Simulation summary

added Na atom in a-HfAl2O5, E_F − E_VBM = E_g/2; DD-PBE0 on r2SCAN geometries (remark: not checked against measurements; a learned potential made the glass); minimum-energy charge state q 1 e
amorphous In-Ga mixed oxide with a molar In-to-Ga ratio of 1:2, O atom (bonded to 1 In and 2 Ga at 1.85 to 2.11 Å) (the lower in coupling of 2 such), quenched, defect-free, sample ID 5; HSE06 on r2SCAN geometries (remark: such values missed their lab check; a learned potential made the glass); ¹⁷O NMR quadrupolar coupling parameter C_Q 5.73 MHz
wurtzite-structure ZnO with 8.33% cation-site occupancy by scandium and 4.17% charge-compensating metal-site vacancies, stress-free, Zn42Sc4O48 SQS supercell, one configuration; HSE06 on r2SCAN+rVV10 geometries (remark: this method missed its lab check); calculated bandgap energy (counting any defect levels) 2.87 eV
a single F adatom on Ag(100); r2SCAN+rVV10 (remark: this method missed its lab check on barriers); activation energy for adatom hopping along the easiest direction 0.195 eV
intermediate in the gas-phase ligand-exchange reaction CoCl2 + AlI3 → CoClI + AlClI2, quartet, with both the old and the new bonds; ωB97X-D3(BJ); entropy with respect to the infinitely separated reactants (298 K, 1 bar) -155.0 J/(mol K); Co···I separation in the additional bonding contact between the reactants 2.69 angstrom; Co–I Mayer BO (additional inter-reactant bond) 0.55; Hirshfeld fragment charge (first reactant) -0.14 e; N_α − N_β on the first reactant fragment 2.84
amorphous In-Ga-Zn oxide (In:Ga:Zn = 3:1:2), O atom (bonded to 2 In and 2 Zn; 3.32 Å from the defect) at an O vacancy (charge 0; the missing O was bonded to 3 In; nearest metals In at 1.9 Å, In at 1.9 Å, In at 2.3 Å, Zn at 3.5 Å and Zn at 3.5 Å); HSE06 on r2SCAN geometries (remark: such values missed their lab check; a learned potential made the glass); ¹⁷O NMR quadrupolar coupling parameter C_Q 2.74 MHz
reaction C6H6* → cyclo[CCHCHCHCHCH]* + H* on Si-terminated Mo3Si(110) precovered with 17.7 Si per nm², A = 1.35 nm²; rev-vdW-DF2 (remark: not checked against measurements; the surface itself rearranges; the layer rearranges into a lower form than its reference; the search may have missed a lower arrangement of the layer); energy change of the surface reaction, each species adsorbed on its own -0.09 eV
reaction Ru(CH3)Cp(CO)2* + O* → Ru(cyclo[CCHCHCHCH])(CH3)(CO)2* + OH* on Ru(0001) precovered with 10.1 O per nm², A = 1.59 nm²; harmonic transition-state theory on r2SCAN+rVV10//rev-vdW-DF2 (remark: the same calculation in rev-vdW-DF2 missed its lab check on clean surfaces' barriers; may be too fast, as any rise to the separated fragments isn't counted); log10 of the forward reaction rate per site in s⁻¹ at unit coverages and 200 °C -1.4; log10 of the forward reaction rate per site in s⁻¹ at unit coverages and 300 °C 1.5; log10 of the forward reaction rate per site in s⁻¹ at unit coverages and 400 °C 3.6
aqueous acid–base equilibrium [Hf(C6H4O2)2(H2O)3] ⇌ H⁺ + [Hf(C6H4O2)2(OH)(H2O)2]⁻, ligand, in any protonation state: catecholate; ωB97M-V/SMD//B3LYP-D4 with no outer waters and a literature proton hydration energy (remark: this method missed its lab check; the method's mean absolute error on like measurements is 4.1 log units); pK_a at 25 °C 2.0; Δ_rG° at 25 °C 11.6 kJ mol⁻¹
polar orthorhombic (Pca21) Hf0.25Zr0.75O2 with Si on 6.25% of the cation sites, stress-free, one quasi-random Zr23Hf7Si2O64 cell, uniform polarization reversal with the polar and spacer layers swapping roles; LDA (remark: the same calculation in r2SCAN+rVV10 missed its lab check; a more distorted form of the stress-free polar phase is lower; real films switch at far lower fields); homogeneous-switching coercive field from the path's steepest slope, forward 6.8 MV/cm; ideal coercive field from the steepest point of the switching energy profile, backward 10.3 MV/cm
wurtzite gallium nitride, Si atom occupying a N lattice site (Si(N)), neutral defect, S = 1/2, concentration 1 × 10²⁰ cm⁻³, directionally averaged; r2SCAN + T-matrix and Boltzmann transport (remark: this method missed its lab check; leaves out scattering by the defect's spin or reorientation; the change in the bonds probably reaches beyond the atoms calculated); phonon heat conductivity at a temperature of 200 K 102 W/m·K; phonon heat conductivity at a temperature of 400 K 65.1 W/m·K; phonon heat conductivity at a temperature of 600 K 50.2 W/m·K
wurtzite-structure Zn0.67Mg0.33O with 2.08% cation-site occupancy by silicon and 2.08% charge-compensating metal-site vacancies, stress-free, Zn30Mg16SiO48 SQS supercell, one configuration; r2SCAN+rVV10; mean Born effective charge of Zn, ⊥ c 2.00 e; mean BEC of Zn along c 2.04 e; mean Born effective charge of Mg, ⊥ c 1.91 e; mean BEC of Mg along c 1.98 e; mean Born effective charge of Si, ⊥ c 3.05 e; mean BEC of Si along c 3.52 e